{"formula": "Ti3MoW2Se12", "sg": "#189", "xc": "PBE+D3(BJ)", "energy of mixing from TiMoSe4 and TiWSe4 in the P-6m2 structure [meV/atom]": -0.844}